Computed values

At the GFN1-xTB (tight binding) level, Mo1 S2 (R-3m, rhombohedral) (fixed NbS2 cell) shows a density of states within about 0.2 eV of the Fermi level of 0.533 states/eV per atom, a mean Fermi velocity of 3.531 10⁵ m/s, a shear modulus (Hill average) of 34.66 GPa, a Young's modulus (Hill average) of 91.10 GPa, an elastic constant C11 of 114.5 GPa and an elastic constant C12 of 35.55 GPa. Experimentally, unstrained Mo1 S2 (phase not stated) has a Young's modulus of 270 GPa (2D material).
According to GGA-PBEsol, Co4 Mg3 V1 (R-3m, rhombohedral) has a density of states within about 0.2 eV of the Fermi level of 0.609 states/eV per atom.
According to AM05, Mo3 Nb2 Ta4 (P-3m1, trigonal) (fixed Nb2W4Mo3 cell) has a density of states within about 0.2 eV of the Fermi level of 0.844 states/eV per atom.
According to r2SCAN meta-GGA, Al6 Mn1 Sr1 (P4/mmm, tetragonal) has a density of states within about 0.2 eV of the Fermi level of 0.363 states/eV per atom, a spin polarisation near the Fermi level of -16.00 %, a largest spin moment on one atom of 3.196 μB and an orbital moment of the most magnetic element of 0.007 μB.
At the GGA-PBEsol level, Mg1 Ni7 (Fm-3m, cubic) (under biaxial strain of -0.5% in the (001) plane) shows a density of states within about 0.2 eV of the Fermi level of 1.260 states/eV per atom, a spin polarisation near the Fermi level of -63.04 %, a largest spin moment on one atom of 0.440 μB, a magnetocrystalline anisotropy (positive for an easy axis) of -0.002 meV/atom, a magnetocrystalline anisotropy per volume (positive for an easy axis) of -0.033 MJ/m³ and an orbital moment of the most magnetic element of 0.032 μB.
At the DFT-LDA level, Ag4 Al1 Cu3 (I4/mmm, tetragonal) (uniaxial strain ∥ [001]: +2.4%) shows a density of states within about 0.2 eV of the Fermi level of 0.282 states/eV per atom.
According to GGA-PBEsol, Cr1 Pt2 (Immm, orthorhombic) (fixed NbPt2 cell) has a density of states within about 0.2 eV of the Fermi level of 1.369 states/eV per atom, a mean Fermi velocity of 3.040 10⁵ m/s, a spin polarisation near the Fermi level of 49.81 % and a largest spin moment on one atom of 2.185 μB.
According to r2SCAN meta-GGA, C1 Ge1 Hf1 Nb1 (P-3m1, trigonal) (fixed HfNbCSn cell) has a density of states within about 0.2 eV of the Fermi level of 0.389 states/eV per atom.